{"compound": "InGaS2", "space_group": "R3m", "method": "SevenNet-l3i5+D3(BJ) (machine-learned potential)", "elastic modulus C44 [GPa]": 3.24, "Poisson's ratio (Voigt–Reuss–Hill average)": 0.349}